Computed values

[r²SCAN+rVV10] Cs1 Ir2 Si2 (001) (space group I4/mmm): vacuum work function = 1.15 eV
[r2SCAN] La1 Ni2 Zn3 (20-21) (space group P6/mmm), spin polarization neglected: vacuum work function = 3.59 eV
[r2SCAN] trirutile MnSb2O6 (100): vacuum work function = 6.21 eV
[r2SCAN] B2 LuIr (space group Pm-3m), (111) surface: vacuum work function = 3.70 eV
[r2SCAN] P1 Se2 Ti2 (0001) (space group P-3m1): vacuum work function = 5.47 eV
[r2SCAN] Co1 Fe3 Sc2 (11-23) (space group R-3m): vacuum work function = 3.69 eV
[r2SCAN] Ni6 Rh1 Zr2 (100) (space group C2/m): vacuum work function = 4.04 eV
[r²SCAN+D4] Nd1 Te3 (001) (space group P2_1/m): vacuum work function = 5.68 eV
[r²SCAN+rVV10] Ba5 Bi3 (0001) (space group P6_3/mcm): vacuum work function = 1.81 eV
[r2SCAN] FeCoAl2 (space group I4/mmm), (111) surface: vacuum work function = 4.25 eV
[r²SCAN+rVV10] As2 Ba1 Sn1 (112) (space group I4/mcm): vacuum work function = 3.64 eV
[r2SCAN] Co4 Ga1 Ti3 (11-20) (space group R-3m): vacuum work function = 4.36 eV
[r²SCAN+rVV10] Ag1 O4 Rh2 (0001) (space group R-3m): vacuum work function = 7.03 eV
[r2SCAN] Ac1 As2 Ni2 (100) (space group Pnma), spin polarization neglected: vacuum work function = 4.36 eV
[r2SCAN] Ca1 Ge3 Ru1 (211) (space group Pm-3n): vacuum work function = 3.93 eV
[r2SCAN] Mn2 P1 (112) (space group Pnma): vacuum work function = 4.05 eV
[r²SCAN+rVV10] Nb1 S2 Sn1 (0001) (space group R-3m): vacuum work function = 6.11 eV
[r²SCAN+rVV10] Fe2 Ru8 Si3 Sn2 Ti5 (11-20) (space group R-3m): vacuum work function = 4.50 eV
[r2SCAN] Y2OsRh (space group Fm-3m), (110) surface: vacuum work function = 3.72 eV
[r2SCAN] Al1 Nb1 Os1 Tc1 (210) (space group F-43m): vacuum work function = 4.21 eV
[r²SCAN+rVV10] C4 Pa3 Th1 (110) (space group P4/mmm): vacuum work function = 2.22 eV
[r2SCAN] Hf2 Pt1 Re1 (110) (space group Fm-3m): vacuum work function = 4.38 eV
[r2SCAN] Ba3 Cu2 Ni1 (010) (space group Cmcm), spin polarization neglected: vacuum work function = 2.22 eV
[r2SCAN] O1 Zr2 (0001) (space group P-3m1): vacuum work function = 4.01 eV